Calculated properties

[r2SCAN] Zn2SeS (P-4m2, #115): max. polar LO freq. = 321 cm-1
[r2SCAN+rVV10] K3Au3Sb2 (R-3m): phonon cut-off frequency ν_max = 198 cm-1, highest LO phonon frequency at Γ = 198 cm-1, average phonon frequency = 92 cm-1, Debye characteristic temperature from the first moment of the phonon spectrum = 176 K, maximum phonon gap width Δω_max = 6 cm-1, energy of zero-point lattice vibrations = 17.1 meV atom⁻¹
[r2SCAN + SOC] zinc hexafluorotitanate (ZnTiF6) (R-3, #148), electrons (remark: The electrons are so heavy that they may hop rather than move in bands, which the calculation assumes): thermopower at room temperature for a doping level of 1e+18 cm⁻³ = -862 uV/K, thermopower at room temperature for a doping level of 1e+19 cm⁻³ = -663 uV/K, thermopower at room temperature for a doping level of 1e+20 cm⁻³ = -465 uV/K, thermopower at room temperature for a doping level of 1e+21 cm⁻³ = -266 uV/K
[r2SCAN+rVV10] Ba4TeSeI2 (P2/m, #10), T/K = 300: frequency ω at which the normalized cumulative κ_L of 100 nm grains reaches 50% = 49 cm-1, frequency ω at which the normalized cumulative κ_L of 100 nm grains reaches 90% = 79 cm-1
[r2SCAN + SOC] PtP2O6F2 (P-3, #147), electrons (remark: The electrons are so heavy that they may hop rather than move in bands, which the calculation assumes): maximum PF/τ at room temperature = 10 ×10¹⁰ W/(m K² s), maximum PF/τ at 600 K = 9.2 ×10¹⁰ W/(m K² s), maximum PF/τ at 900 K = 7.7 ×10¹⁰ W/(m K² s)
[r2SCAN] RhY2SbO7 (Imma, #74): max. polar LO freq. = 770 cm-1
[r2SCAN+rVV10] HgLiPO4 (P-42_1m, #113) (remark: without LO-TO splitting): top zone-centre optical mode = 1068 cm-1
[r2SCAN] SrS3 (P-421m): n_o = 2.433, refractive index n_c (E ∥ c) = 2.288
[HSE06 + SOC] SnCdAg2SeS3 (Cm, #8), electrons: thermopower at room temperature for a doping level of 1e+18 cm⁻³ = -256 uV/K, thermopower at room temperature for a doping level of 1e+19 cm⁻³ = -96 uV/K, thermopower at room temperature for a doping level of 1e+20 cm⁻³ = -27 uV/K
[r2SCAN] AlGa3O6 (R-3, #148): thermal expansion contribution to the band gap temperature coefficient at room temperature = -0.26 meV/K, band gap shift due to zero-point lattice expansion = -103 meV, lattice-expansion term of the band-gap renormalisation at room temperature = -143 meV
[r2SCAN] CdSiN2 (Pna2_1, #33): calculated VBM–CBM gap = 2.0 eV
[r2SCAN+rVV10] Mo3WSe8 (P-6m2, #187): thermal pressure coefficient along the a axis at room temperature = 1.7 MPa/K, thermal pressure coefficient along the b axis at room temperature = 1.7 MPa/K, temperature derivative of thermal pressure in the c direction at room temperature = 0.62 MPa/K
[r2SCAN+rVV10] V2CoS6 (C2/m, #12), T/K = 600: median v_g of heat-carrying phonons along the direction of lowest κ = 1.4 km s⁻¹, median τ of heat-carrying phonons along the direction of lowest κ = 24 ps
[r2SCAN + SOC] CuP3O8 (C2/m, #12), holes (remark: The holes are so heavy that they may hop rather than move in bands, which the calculation assumes): maximum PF/τ at room temperature = 4.8 ×10¹⁰ W/(m K² s), maximum PF/τ at 600 K = 3.2 ×10¹⁰ W/(m K² s), maximum PF/τ at 900 K = 2.4 ×10¹⁰ W/(m K² s)
[r2SCAN+rVV10] ZrTl2S3 (P2_1/m, #11): r.m.s. amplitude of vibration of thallium parallel to the a axis at 298 K = 0.164 Å, rms displacement of Tl along the b axis at 298 K = 0.149 Å, rms thermal displacement of Tl atoms parallel to c at 298 K = 0.154 Å, r.m.s. amplitude of vibration of zirconium parallel to the a axis at 298 K = 0.104 Å, rms displacement of Zr along the b axis at 298 K = 0.087 Å, rms thermal displacement of Zr atoms parallel to c at 298 K = 0.105 Å
[r2SCAN + SOC] SnZrO4 (Cmmm, #65), electrons: thermopower at 900 K for a doping level of 1e+18 cm⁻³ = -525 uV/K, thermopower at 900 K for a doping level of 1e+19 cm⁻³ = -329 uV/K, thermopower at 900 K for a doping level of 1e+20 cm⁻³ = -150 uV/K
[r2SCAN+U] La2MnO6 (C2/c), at 600 K: lattice contribution to the thermal conductivity along a within one grain of size 100 nm = 1.2 W m⁻¹ K⁻¹, κ_L along b in a single 100 nm grain = 1.6 W m⁻¹ K⁻¹, lattice thermal conductivity κ_L of an individual 100 nm crystallite along the c axis = 1.8 W m⁻¹ K⁻¹
[r2SCAN] Al2CuAgS4 (I-42m, #121) (remark: without LO-TO splitting): top zone-centre optical mode = 453 cm-1
[r2SCAN] HgB4O7 (Pmn21), at 600 K: third-order anharmonic force in classically sampled thermal configurations as a percent of the harmonic force = 14, four-phonon scattering as a percentage of all scattering of heat-carrying phonons = 13, coherence contribution to lattice thermal conductivity in percent = 22
[HSE06 + SOC] tetragonal strontium hafnate, holes: thermopower at 900 K for a doping level of 1e+18 cm⁻³ = 872 uV/K, thermopower at 900 K for a doping level of 1e+19 cm⁻³ = 673 uV/K, thermopower at 900 K for a doping level of 1e+20 cm⁻³ = 475 uV/K, thermopower at 900 K for a doping level of 1e+21 cm⁻³ = 279 uV/K
[r2SCAN + SOC] SrBiO3 (C2/m), electrons (remark: The undoped crystal's own electrons and holes change the coefficient by 10 μV/K or more up to 10¹⁸ per cm³ at 600 K and up to 10¹⁹ at 900 K, and the second set's often at heavier doping and lower temperature too. Those values hang on the gap, and on giving electrons and holes the same relaxation time. r2SCAN usually makes a gap too narrow. HSE06 gives these bands a gap of 0.97 eV): highest power factor normalised by the relaxation time at room temperature with a Seebeck coefficient of magnitude no less than 100 microvolts per K = 3.9 ×10¹⁰ W/(m K² s), highest power factor normalised by the relaxation time at 600 K with a Seebeck coefficient of magnitude no less than 100 microvolts per K = 15 ×10¹⁰ W/(m K² s), highest power factor normalised by the relaxation time at 900 K with a Seebeck coefficient of magnitude no less than 100 microvolts per K = 37 ×10¹⁰ W/(m K² s)
[r2SCAN+U+rVV10] Mn5CrO12 (C2/m), at 300 K: median velocity of phonons carrying heat along the best-conducting direction = 4.5 km s⁻¹, median τ_ph (heat carriers, highest-κ direction) = 10 ps
[r2SCAN] Ti2SrO5 (C2, #5): average phonon frequency of the Sr atoms = 115 cm-1, average phonon frequency of the Ti atoms = 328 cm-1, average phonon frequency of the O atoms = 422 cm-1
[r2SCAN+rVV10 and r2SCAN] CdMg3Te4 (P-4m2, #115): position of the strongest Raman peak = 53 cm-1, percentage share of the strongest Raman line in the spectrum's area = 34, Raman scattering efficiency of the most intense mode = 46 ×10⁻⁹ per cm per sr, Raman efficiency (total) = 140 ×10⁻⁹ per cm per sr, average ion-clamped dielectric constant = 5.47
[r2SCAN] chromium carbodiimide (Cr2(CN2)3) (R-3c, #167): energy above the hull (EAH) = 51 meV atom⁻¹, cohesive energy of the solid = 5.59 eV/atom, density = 3.05 g cm⁻³
[r2SCAN] SnHfF6 (Fm-3m, #225) (remark: has imaginary modes): low-frequency dielectric constant = 13
[r2SCAN] Mo4Bi2BaO16 (C2/c, #15) (remark: without LO-TO splitting): top zone-centre optical mode = 975 cm-1
[r2SCAN + SOC] Cd2Ge2AsP3 (C2) (remark: The undoped crystal's own electrons and holes change the coefficient by 10 μV/K or more up to 10¹⁸ per cm³ at 900 K, and the second set's often at heavier doping and lower temperature too. Those values hang on the gap, and on giving electrons and holes the same relaxation time. r2SCAN usually makes a gap too narrow. HSE06 gives these bands a gap of 1.34 eV): undoped electrical conductivity over relaxation time at 600 K = 0.00027 ×10¹⁸ per Ω m s, undoped electrical conductivity over relaxation time at 900 K = 0.012 ×10¹⁸ per Ω m s
[r2SCAN] In7Pt3 (Im-3m, #229): TCR at room temperature = 0.34 % per K, ρ(77 K) = 2.9 μΩ-cm, electrical resistivity ρ at room temperature of a 8 nm wire oriented along the most favourable of the three axes = 45 μΩ-cm, current-weighted MFP at room temperature = 15 nm, Drude relaxation time at room temperature = 16 fs, Wiedemann–Franz estimate of κ_e at room temperature = 52 W m⁻¹ K⁻¹
[r2SCAN] MnAlSi (I4mm): n_o = 4.341, refractive index n_c (E ∥ c) = 4.407
[r2SCAN + SOC] CdC10N2H8I2 (Cmmm, #65), holes: thermopower at 600 K for a doping level of 1e+18 cm⁻³ = 651 uV/K, thermopower at 600 K for a doping level of 1e+19 cm⁻³ = 452 uV/K, thermopower at 600 K for a doping level of 1e+20 cm⁻³ = 252 uV/K, thermopower at 600 K for a doping level of 1e+21 cm⁻³ = 38 uV/K
[r2SCAN] BeAg2SiS4 (I-4, #82): Δa/a (%) per 1% ΔV/V = 0.26, % change in c per 1% change in cell volume = 0.48